Computed values

At the r²SCAN level, Al1 La2 Si1(110) surface in P21/m (d_slab = 10.0 Å) shows a N(E) within ~0.2 eV of E_F of 0.602 states/eV per atom.
At the PBEsol level, a neutral Pd-on-Mo antisite in PdMoP2 in P63/mmc (32-atom cell) shows a N(E) within ~0.4 eV of E_F of 0.395 states/eV per atom.
According to LDA, Cs2 H6 Si1(110) surface in Fm-3m (d_slab = 8.9 Å) (remark: doubtful: it includes the strain energy of another functional's geometry) has a surface energy γ of 0.34 J/m^2.
At the PBEsol level, an Ag dopant on a Zr site (AgZr) in Ruddlesden-Popper Ba2ZrO4 in I4/mmm (substituted fraction x = 1/5) shows a M_tot per cell of 1 μB and a maximum spin magnetic moment on a single atom of 0.343 μB.
According to PBEsol+SOC, As1 P1 U1(100) surface in P4/nmm (d_slab = 7.6 Å) (remark: doubtful) has a work function φ of 4.21 eV.
At the EAM (force field) level, Co3 Cu3 Ni1(100) surface in I4mm (d_slab = 5.0 Å) shows a surface energy γ of 1.85 J/m^2.
At the HSE06 level, a neutral Na-on-Hg antisite in NaHgSe in C2/m (24-atom cell) (remark: doubtful) shows a calculated widest DOS gap near the Fermi level E_F of 0.964 eV.
At the PET-OMat-S (machine-learned potential) level, As4 Ni2 Pd2 Ti1 Zr2 in Pm shows an enthalpy of formation of -0.77 eV atom⁻¹.
At the LDA level, Ru1 Zn2 Zr3 in P4/mmm shows a N(E) within ~0.4 eV of E_F of 0.572 states/eV per atom.
According to PBEsol, a 2D form of Hf2 S5 Se1 Ti1 has an electron affinity χ of 5.50 eV.
At the r²SCAN level, a Sb dopant on a Hf site (SbHf) (next to 6 Se) in a sheet of Hf3 S4 Se6 Zr2 (substituted fraction x = 1/6) shows an energy of substitution of 4.46 eV.
At the PBEsol+DMFT level, Cr1 In2 O8 Te1(010) surface in Cmmm (d_slab = 6.9 Å) shows a largest long-lived d-shell local moment in the paramagnetic state of 2.007 μB and a maximum short-time (τ = 0) d-shell moment of 2.345 μB.
According to PBEsol, Mo1 Ta3 W2 in Pm has a N(E) within ~0.4 eV of E_F of 0.734 states/eV per atom.
At the HISS level, Al1 As2 In6 Sb5 in Cm shows a calculated highest occupied to lowest unoccupied eigenvalue gap of 0.106 eV.
According to vdW-DF3-opt2, Ag6 Al2 Cu3 In1 in C2/m (remark: doubtful: it includes the strain energy of another functional's geometry) has an enthalpy of formation of -0.01 eV atom⁻¹.
At the rev-vdW-DF2 level, La1 Mg1 Rh1 Si2 in F222 shows a cell volume per atom of 18.7 Å³ per atom.